We ran DFT-PBEsol on AuAsTe4 in C2/m (+1.5% uniaxial strain along [100], other dimensions held) (remark: without LO-TO splitting) and found that its top optical phonon is 153 cm⁻¹.

When ZrNbSi in Ima2 is calculated with WC, the volume is 17.3 Å³ per atom.

When MgZnGa$_4$O$_8$ in R3m is calculated with PET-MAD-S 1.6 (machine-learned potential), the lowest optical phonon at the zone centre (negative if imaginary) is 129.6 cm⁻¹, the mean lattice thermal conductivity at 300 K is 16.60 W/(m K), the lattice thermal conductivity across the c axis at 300 K is 15.84 W/(m K), the lattice thermal conductivity along the c axis at 300 K is 18.13 W/(m K) and the mean lattice thermal conductivity at 300 K with a single isotope of each element is 16.91 W/(m K). In the lab, Zn0.5Mg0.5Ga2O4 (alloy, spinel, Fd-3m) shows a thermal conductivity of 10.34 W/(m K) (single crystal, 298 K).

We ran DFT-r2SCAN on Ba$_2$SbBr in P4/mmm and found that its lowest optical phonon at the zone centre (negative if imaginary) is 34.88 cm⁻¹.